First-principles data

The ligand transfer F* + Al(C2H5)3 → C2H5* + AlF(C2H5)2, which hands C2H5 to a top Ga atom (originally bonded to 3 F and 2 O) on fluorinated β-Ga$_{2}$O$_{3}$(010) with 11.6 F/nm² (cell area 1.37 nm²) was studied in HSE06-D3(BJ)//r2SCAN+rVV10 (remark: r2SCAN+rVV10 missed its lab check on barriers; a more strongly bound state lies off this path; the saddle may be that of another motion; the surface is metastable, as it has a lower form), where its highest overall barrier between any state and a later state, with the desorption step counted equals 1.70 eV.

Within r2SCAN+rVV10 on rescaled rev-vdW-DF2 geometries, inward hopping of H at the Ru (10$\bar{1}$1) facet (adsorbed hydrogen at 10.6 atoms per nm² (7 per cell), only the most loosely bound atom below the surface, moving from its most favorable site at most 2.15 Å deep to the most favorable one between 2.15 and 4.3 Å deep) (remark: not checked against measurements) is found to have a zero-point-exclusive overall barrier height of 0.72 eV.

Within rev-vdW-DF2//r2SCAN+rVV10, the reaction O-H* + SiH3(NiPr2) → O-SiH3* + HNiPr2 (first ligand exchange) on hydroxylated monoclinic HfO2(-111), with 2.3 terminal OH, 2.3 bridging OH and 2.3 H2O per nm² (1.31 nm² cell) (remark: r2SCAN+rVV10 missed its lab check on barriers; a higher saddle may lie on the way; the by-product is still bonded; the path ends above the lowest product, and the step's own rise may be far lower) is found to have an energetic span δE, max(E$_{j}$ − E$_{i}$) with state j after state i, desorption included of 0.87 eV.

Within rev-vdW-DF2//r2SCAN+rVV10, the etch step (*Ge)2(*SiH)Ge• + ClF3(g) → (*Ge)2(*SiH)GeF + ClF2(g) (the dangling bond taking F from ClF3) on Si0.5Ge0.5(100)-(2×1), with one H on each dimer atom (1.22 nm² cell) (remark: r2SCAN+rVV10 missed its lab check on barriers; a structure isn't fully relaxed; no saddle was found; one random arrangement of the alloy; other bonds change too; semilocal DFT tends to lower or remove radicals' barriers) is found to have a maximum energy increase from any state to any later state along the reaction path, counting desorption of 2.15 eV.

The reaction O-H* + CoCp(CO)2 → O-Co(CO)2* + CpH (first ligand exchange) on hydroxylated α-Al$_{2}$O$_{3}$(0001) with 15.3 bridging OH/nm² (surface supercell of 1.37 nm²) was studied in HSE06-D3(BJ)//r2SCAN+rVV10 (remark: r2SCAN+rVV10 missed its lab check on barriers; includes a rearrangement after desorption), where its energetic span δE, max(E$_{j}$ − E$_{i}$) with state j after state i, desorption included equals 2.90 eV.

The reaction O-SiH2I* + H2O2 → O-SiHI(OH)* + H2O (oxidant's insertion; following O-H* + SiH2I2 → O-SiH2I* + HI; the grafted Si is bonded to one O of the surface) on α-cristobalite SiO2(101) with 4.9 single silanols per nm² (1.63 nm² cell) was studied in HSE06-D3(BJ)//r2SCAN+rVV10 with a CCSD(T) cluster correction (remark: not checked against measurements; a lower path may exist; other bonds change too), where its overall barrier height including desorption, max(E$_{j}$ − E$_{i}$) over all states i and later states j equals 1.68 eV.

Within rev-vdW-DF2, outdiffusion of atomic nitrogen at the aluminum/ruthenium-terminated RuAl(110) surface (5.3 N/nm² adlayer (4 per cell), initial state: weakest-bound atom at its most stable site up to 2.15 Å deep, final state: at its most stable surface site, others adsorbed throughout) (remark: not checked against measurements) is found to have a zero-point-exclusive overall barrier height of 0.50 eV, a ZPE-corrected barrier minus uncorrected barrier of -0.02 eV and a pre-exponential factor at 300 °C of 7.3e+12 s⁻¹.

Within RPBE on rescaled rev-vdW-DF2 geometries, B diffusion into the Al-terminated NiAl(100) surface (1.5 B atoms per nm², from the lowest-energy adsorption site to the lowest-energy subsurface site at depth ≤ 2.15 Å) (remark: not checked against measurements; the saddle leads to a state with a displaced host atom) is found to have a zero-point-exclusive overall barrier height of 2.18 eV.

O out-diffusion at the Si-terminated C49-TiSi$_{2}$(021) surface (axes a < c < b, the most weakly bound atom of an adsorbed layer of 4.9 O atoms/nm² (4 per cell), with the others left on the surface, from its most stable site up to 2.37 Å deep to that on the surface) was studied in RPBE on rescaled rev-vdW-DF2 geometries (remark: not checked against measurements; the real surface would probably be partly covered by its own adatoms), where its zero-point-exclusive overall barrier height equals 0.18 eV.

The etch step *OH + *OH → *O + H2O(g) (H2O forming from OH and a neighbouring OH; once the site has reacted with 2 HF) on bare rutile SnO2(110) (1.29 nm² cell) was studied in rev-vdW-DF2//r2SCAN+rVV10 (remark: not checked against measurements; a better way to the gas may need less; sensitive to the slab's thickness; the initial surface may have a lower form), where its maximum energy increase from any state to any later state along the reaction path, counting desorption equals 3.30 eV.

Within HSE06-D3(BJ)//r2SCAN+rVV10, the ligand transfer F* + SiCl4 → Cl* + SiFCl3, which hands Cl to a top In atom (originally bonded to 6 F) on InF3(01-12) (1.17 nm² cell) (remark: r2SCAN+rVV10 missed its lab check on barriers; a more strongly bound state lies off this path) is found to have a highest overall barrier between any state and a later state, with the desorption step counted of 0.37 eV.

The reaction N-H* + N-Al(NH2)2* → (N)2Al(NH2)* + NH3 (condensation; following N-H* + AlMe3 → N-AlMe2* + CH4 and then N-AlMe2* + NH3 → N-AlMe(NH2)* + CH4 and then N-AlMe(NH2)* + NH3 → N-Al(NH2)2* + CH4; the grafted Al is bonded to one N and one NH2 of the surface) on AlN(10$\bar{1}$0) terminated by Al–NH$_{2}$ and N–H groups (one per surface Al and N, respectively) (simulation cell of area 0.93 nm²) was studied in HSE06-D3(BJ)//r2SCAN+rVV10 (remark: not checked against measurements; may be largely strain; the path ends above the lowest product, and the step's own rise may be far lower), where its overall barrier height including desorption, max(E$_{j}$ − E$_{i}$) over all states i and later states j equals 2.68 eV.